Computed values

Compound; Symmetry; Case; Method; Remark; Result
Hg4Te2SSe; Cm; -; hybrid DFT (HSE06); doubtful: it includes the strain energy of another functional's geometry; heat of formation -0.23 eV atom⁻¹
ErZrCo2; Fm-3m; +1.5% biaxial strain in the (110) plane; MACE-MPA-0 (machine-learned potential); -; "strain-induced change in total energy 3.610 meV atom⁻¹; mean in-plane stress σ∥ (positive = tensile) 2.185 GPa"
CSe2; P42/mnm; at 3 GPa; DFT-LDA; -; mean atomic volume 21.7 A^3/atom
Al4PtRu3; R-3m; -; DFT (r2SCAN); -; "lattice parameter along the a axis 4.228 Å; unit cell dimension c 20.74 Å; density 9.407 g cm⁻³; ⟨dNN⟩ 2.554 Å"
Sn2Sc2O7; C2/m; -; DFT (PBEsol); without LO-TO splitting; top zone-centre optical mode 936 cm^-1
CoFeTi2; P4/mmm; -; SCAN; -; magnetic moment 0.25 Bohr magnetons per atom
CdBaAsF; P4/nmm; -; MS0; -; heat of formation -1.95 eV atom⁻¹
Nb5Ta2; I4/mmm; -; DFT (PBEsol); -; density of states N(E) averaged over approximately EF ± 0.2 eV 1.439 states/eV per atom
GaZn3Y3La; R3m; R3m atomic arrangement with 50% mixed pairs; DFT (r2SCAN); -; mean atomic volume 23.7 A^3/atom
InSiTe3; -; sheet, -3% biaxial strain in its plane; GLLB-SC; -; calculated Eg^dir 1.524 eV
V2Ta3Nb2C7; R3m; -; SevenNet-l3i5 (machine-learned potential); -; heat of formation -0.54 eV atom⁻¹
SrPbSbBr; R3m; -; SCAN; -; "directionally averaged hole effective mass (harmonic mean) 0.486 mₑ; median ħω of optical transitions 3.502 eV"